Calculated properties

Crystal  Space group  System  Functional  Remark  Result
C19H20O  Cmc21  Cl on O's site  HSE  -  transition level above valence band (+1/0) 0.71 eV; transition level below conduction band (+1/0) 3.67 eV; transition level above valence band (0/-1) 4.30 eV; transition level below conduction band (0/-1) 0.08 eV
orthorhombic LaGaO3  Pnma  interstitial Ga  HSE  -  transition level above valence band (+3/+1) 3.54 eV; transition level below conduction band (+3/+1) 1.88 eV
La3ZnGaSe7  No. 173  substitutional Zr on the La site  HSE  -  transition level above valence band (+1/0) 1.50 eV; transition level below conduction band (+1/0) 0.95 eV
Lu3AlO6  Cmc21  interstitial Lu  DD-RSH-CAM  -  transition level above valence band (+3/+1) 5.07 eV; transition level below conduction band (+3/+1) 2.17 eV; transition level above valence band (+1/0) 6.73 eV; transition level below conduction band (+1/0) 0.52 eV; transition level above valence band (0/-2) 6.80 eV; transition level below conduction band (0/-2) 0.45 eV
TlAlGeS3  No. 11  substitutional Mg on the Al site  HSE  -  transition level above valence band (0/-1) 0.01 eV; transition level below conduction band (0/-1) 1.10 eV
BeSiAsP  No. 9  substitutional Al on the Be site  HSE  -  transition level above valence band (+1/0) 1.67 eV; transition level below conduction band (+1/0) 0.04 eV
baddeleyite-type titanium(IV) oxide  No. 14  substitutional Al on the Ti site  DD-RSH-CAM  -  transition level above valence band (+1/0) 0.67 eV; transition level below conduction band (+1/0) 3.80 eV; transition level above valence band (0/-1) 1.23 eV; transition level below conduction band (0/-1) 3.24 eV
Y3GaS6  Cmc21  Y vacancy, site 8b at 0.18 0.4 0.09  r2SCAN with HSE06 band edges  further charges may be stable  transition level above valence band (+3/+1) 0.59 eV; transition level below conduction band (+3/+1) 2.50 eV; transition level above valence band (+1/-1) 1.10 eV; transition level below conduction band (+1/-1) 2.00 eV; transition level above valence band (-1/-3) 1.69 eV; transition level below conduction band (-1/-3) 1.41 eV
La2S3 (dilanthanum trisulfide)  No. 62  Li at an interstitial site  r2SCAN+rVV10 with HSE06 band edges  Its formation energy is below zero at every Fermi level, so either the crystal takes up this defect in bulk, or a competing phase that would limit it isn't listed  transition level above valence band (+1/0) 1.71 eV; transition level below conduction band (+1/0) 0.02 eV
Mg3ZnO4  P-43m  Cl on O's site  r2SCAN with HSE06 band edges  further charges may be stable  transition level above valence band (+1/0) 4.33 eV; transition level below conduction band (+1/0) 0.12 eV
2H-molybdenum(IV) selenide  -  Mo vacancy  r2SCAN+rVV10 with HSE06 band edges  The perfect crystal gains by a distortion that a defect or a carrier set off in another calculation, so it is probably unstable at 0 K, and these numbers are for the undistorted form  transition level above valence band (-2/-3) 1.28 eV; transition level below conduction band (-2/-3) 0.19 eV
chalcopyrite magnesium germanium diarsenide  -  substitutional Cr on the Mg site  r2SCAN with HSE06 band edges  -  transition level above valence band (+1/0) 0.22 eV; transition level below conduction band (+1/0) 1.29 eV; transition level above valence band (0/-1) 1.16 eV; transition level below conduction band (0/-1) 0.35 eV